Simulation summary

According to ωB97M-V//ωB97X-D3(BJ), the insertion channel of the gas-phase SiH2 + SiH(CH3)3 reaction leading to CH3SiH2SiH(CH3)CH3 has a reaction enthalpy at 298 K of -207.5 kJ/mol, a Gibbs energy of reaction at 100 °C and 1 bar of -156.1 kJ/mol, a Gibbs energy of reaction at 200 °C and 1 bar of -141.7 kJ/mol, a Gibbs energy of reaction at 300 °C and 1 bar of -127.3 kJ/mol and a Gibbs energy of reaction at 400 °C and 1 bar of -112.9 kJ/mol. According to r2SCAN-D4//ωB97X-D3(BJ), the gas-phase protolysis Si(CH3)3(N(CH3)2) + N2H4 → Si(CH3)3(NHNH2) + HN(CH3)2 has a reaction enthalpy at 298 K of -3.6 kJ/mol. According to PBE0-D3(BJ), the gas-phase reaction HfCp2Me2 + HF → HfCp2MeF + CH4 has a reaction enthalpy at 298 K of -207.1 kJ/mol and a reaction entropy at 298 K and 1 bar of 1 J/(mol K). According to PBE0-D3(BJ), the gas-phase reaction AsEt3 + H2O → AsEt2(OH) + C2H6 (remark: not checked against measurements) has a reaction enthalpy at 298 K of -19.8 kJ/mol and a reaction entropy at 298 K and 1 bar of 9 J/(mol K). At the ωB97M(2)//PBE0-D3(BJ) level, the gas-phase reaction AuMe3(PMe3) + HF → AuMe2F(PMe3) + CH4 (remark: not checked against measurements) shows a reaction enthalpy at 298 K of -62.3 kJ/mol. At the CCSD(T)//PBE0-D3(BJ) level, the gas-phase reaction MoCp(allyl)(CO)2 + NH3 → Mo(allyl)(NH2)(CO)2 + CpH (remark: not checked against measurements) shows a reaction enthalpy at 298 K of 215.3 kJ/mol. At the r2SCAN-D4//ωB97X-D3(BJ) level, the gas-phase reaction HfCpCl3 + cyclo[OSiH2OSiH2] → Hf(OSiH2OSiH2Cl)CpCl2 (second reactant: a molecular model of a siloxane ring of two Si; surface modeled: silica) (remark: not checked against measurements) shows a reaction enthalpy at 298 K of -128.0 kJ/mol. According to r2SCAN+rVV10//PBE0-D3(BJ), the gas-phase reaction CH3C(CH3)NCCH → CH3CNCCH + CH3 (remark: not checked against measurements) has a reaction enthalpy at 298 K of 362.6 kJ/mol. According to ωB97M-V//PBE0-D3(BJ), the gas-phase reaction Mo(OEt)4 → MoH(OEt)3 + MeCHO (remark: not checked against measurements) has a reaction enthalpy at 298 K of 117.7 kJ/mol, a Gibbs energy of reaction at 298 K and 1 bar of 61 kJ/mol, a Gibbs energy of reaction at 500 K and 1 bar of 20 kJ/mol and a Gibbs energy of reaction at 700 K and 1 bar of -20 kJ/mol. According to ωB97M(2)//PBE0-D3(BJ), the gas-phase reaction SnH3Ph → SnH2 + C6H6 (remark: not checked against measurements) has a reaction enthalpy at 298 K of 60.8 kJ/mol. According to optB88-vdW//PBE0-D3(BJ), the gas-phase reaction Al(N(CH3)2)2I → Al(N(CH3)2)I + N(CH3)2 (remark: not checked against measurements) has a reaction enthalpy at 298 K of 345.6 kJ/mol. At the ωB97M(2)//PBE0-D3(BJ) level, the gas-phase reaction Co(MeCp)2 + NH3 → Co(MeCp)(NH2) + MeCpH (remark: not checked against measurements; far from the other functionals; a ground state's spin is unsure) shows a reaction enthalpy at 298 K of 261.2 kJ/mol. At the r2SCAN-D4//PBE0-D3(BJ) level, the gas-phase reaction SiH3(iBu) → SiH2 + isobutane shows a reaction enthalpy at 298 K of 236.9 kJ/mol. According to PBE0-D3(BJ), the gas-phase reaction GeH3Et → GeH2 + C2H6 (remark: not checked against measurements) has a reaction enthalpy at 298 K of 139.0 kJ/mol and a reaction entropy at 298 K and 1 bar of 137 J/(mol K). At the r2SCAN+rVV10//PBE0-D3(BJ) level, the gas-phase reaction WCl4 → WCl3 + Cl shows a reaction enthalpy at 298 K of 387.9 kJ/mol. According to r2SCAN-D4//PBE0-D3(BJ), the gas-phase reaction GeCp2 + H2O → GeCp(OH) + CpH (remark: not checked against measurements) has a reaction enthalpy at 298 K of -5.6 kJ/mol.